At the HSE06+D3 level, sodium gold chloride (NaAuCl2) in C2/m, No. 12 shows a formation energy of -1.11 eV/atom.
At the PBE level, barium manganese chloride (BaMnCl6) in R-3, No. 148 shows a formation energy of -1.49 eV/atom.
According to rev-vdW-DF2, GeBrCl in Pmn21 has a formation energy of -0.73 eV/atom.
According to r2SCAN, Zr3GeO8 in I-42m has a formation energy of -3.27 eV/atom.
At the r2SCAN level, vanadium technetium arsenide (V4TcAs4) in I4/m, No. 87 shows a formation energy of -0.56 eV/atom.
According to r2SCAN+rVV10, AgRuF7 in Imma has a formation energy of -1.75 eV/atom.
At the r2SCAN+U+rVV10 level, chromium vanadium oxide (CrVO5) in P4/n, No. 85 shows a formation energy of -1.99 eV/atom.
At the r2SCAN level, Na5Mn5P4N in Pmmn, No. 59 shows a formation energy of -0.61 eV/atom.
At the PBE level, cesium iron oxide (Cs5FeO4) in I-4, No. 82 shows a formation energy of -1.20 eV/atom.
According to r2SCAN, potassium sodium cadmium telluride (KNaCdTe2) in P2/m, No. 10 has a formation energy of -1.00 eV/atom.
According to r2SCAN, calcium silver ruthenium oxide (Ca3AgRuO6) in R-3c, No. 167 has a formation energy of -2.19 eV/atom.
According to r2SCAN, intermetallic Co2PdPt in P4/mmm, No. 123 has a formation energy of -0.05 eV/atom.
At the r2SCAN level, LiAl3P2S2 in P-4m2 shows a formation energy of -1.09 eV/atom.
At the r2SCAN level, OsSbAs in Pmn21 shows a formation energy of -0.15 eV/atom.
According to r2SCANh, sodium cadmium sulfide (Na2Cd4S5) in I-4, No. 82 has a formation energy of -0.91 eV/atom.
At the PBE level, lanthanum hafnium tantalum oxide (LaHfTaO6) in P312, No. 149 shows a formation energy of -3.28 eV/atom.
At the PBE level, ThCr2Si2-type CeIr2Si2 shows a formation energy of -1.03 eV/atom.
At the PBEsol level, half-Heusler TaIrGe shows a formation energy of -0.60 eV/atom.
At the PBE level, Heusler LaAu2In shows a formation energy of -0.71 eV/atom.
At the r2SCAN level, lanthanum iridium germanide (LaIrGe3) in I4mm, No. 107 shows a formation energy of -0.77 eV/atom.
At the r2SCAN level, YbSb2O4Cl in P21/c, No. 14 shows a formation energy of -2.07 eV/atom.
According to r2SCAN+rVV10, cesium lithium aluminum chloride (Cs2Li2Al3Cl13) in P1, No. 1 has a formation energy of -2.05 eV/atom.
At the PBE level, lithium vanadium sulfide (Li3VS4) in I-42m, No. 121 shows a formation energy of -1.09 eV/atom.
At the PBE level, C14 CeOs2 in P63/mmc shows a formation energy of -0.22 eV/atom.